First-principles data

[r2SCAN] Mg₅Pd₄Zn₄ [I4/m]: electron occupation of the 4d subshell per palladium atom = 9.7, barycentre of the filled part of the Pd 4d band referenced to the Fermi energy = -3.40 eV, electron occupation of the 3d subshell per zinc atom = 10, barycentre of the filled part of the Zn 3d band referenced to the Fermi energy = -7.61 eV
[r2SCAN] Cu₁₅Rh₂Y₂ [R3̄m]: average Bader volume of Y = 14.8 Å^3, average Bader volume of Rh = 16.5 Å^3, average Bader volume of Cu = 13.0 Å^3